Simulation summary

When CdTlGaSe2Te2 [C2] is calculated with r2SCAN meta-GGA (remark: doubtful), the static dielectric constant is 13.7.
We ran r2SCAN meta-GGA on ordered Ga0.5Al0.5P0.25As0.75 [Cm] and found that its static dielectric constant is 11.3.